DFT results

r2SCAN+SOC predicts that Al4As3GaN2 (space group R3m, #160) (biaxial ε∥ = -0.75%, (0001) plane) has a volume of 17.3 Å³/atom. rVV10 gives Ge3Nb4SnZr4 (space group Amm2, #38) a computed band gap of 0.00 eV. HSE06 gives AgNi (space group R-3m, #166) a computed band gap of 0.00 eV. r2SCAN predicts that Sr2NiCuP2 (space group P-6m2) has a phonon-limited resistivity at 300 K of 22.2 μΩ cm. HSE06 gives L12 Pd3Sn (space group Pm-3m, #221) (biaxial ε∥ = +3%, (110) plane) a computed band gap of 0.00 eV. r2SCAN gives Na2Li2SSe (space group P4mm) a mean electron mass of 0.31 m_e. HSE06 predicts that HfRh2Co (space group P4/mmm) has a computed band gap of 0.00 eV. PET-MAD-S 1.6 (machine-learned potential) gives wurtzite BeS (space group P63mc) (+1% biaxial strain in the (0001) plane) an energy relative to the unstrained cell of 2.079 meV/atom and a mean in-plane stress, positive in tension of 2.260 GPa. optB86b-vdW predicts that HfScZr3 (space group Cm, #8) (biaxial ε∥ = +2.4%, (001) plane) has a density of states within about 0.2 eV of the Fermi level of 1.524 states/eV per atom, an energy relative to the unstrained cell of 10.21 meV/atom and a mean in-plane stress, positive in tension of 2.946 GPa. r2SCAN+D3(BJ) gives Ca2O7Sn2Sr (space group I4/mmm, #139) a lowest optical phonon at the zone centre (negative if imaginary) of -75.54 cm⁻¹, a mean electronic relative permittivity of 3.690, a long-wavelength refractive index (mean over directions) of 1.921 and a birefringence (extraordinary less ordinary index) of 0.022. r2SCAN predicts that HfIn6Sc4Ti (space group I4/mmm, #139) has a lowest optical phonon at the zone centre (negative if imaginary) of 67.32 cm⁻¹. r2SCAN gives CdHg4Se3Te2 (space group Imm2, #44) ((001) in-plane biaxial strain of +1.6%, no out-of-plane cell relaxation) a lowest optical phonon at the zone centre (negative if imaginary) of 16.49 cm⁻¹. r2SCAN gives AgCuMgSnTe4 (space group I-4, #82) a density of 5.394 g/cm³, a mean distance to the nearest neighbour of 2.661 Å, a lattice constant a of 6.366 Å, a lattice constant c of 12.53 Å and a mean distance from the Mg site to its 4 nearest neighbours of 2.821 Å. PBEsol predicts that AsTi2 (space group P-62m, #189) has a volume of 15.6 Å³/atom. vdW-DF-cx predicts that CrMn3Mo2 (space group R-3m, #166) (biaxial ε∥ = +1%, (0001) plane) has a density of states within about 0.2 eV of the Fermi level of 1.481 states/eV per atom, an energy relative to the unstrained cell of 3.771 meV/atom and a mean in-plane stress, positive in tension of 4.662 GPa. r2SCAN predicts that Au6BSn2 (space group Fm-3m, #225) (cell parameters taken from Ni6BSn2) has a mean distance to the nearest neighbour of 2.119 Å and a mean distance from the Au site to its first shell of neighbours of 1.962 Å.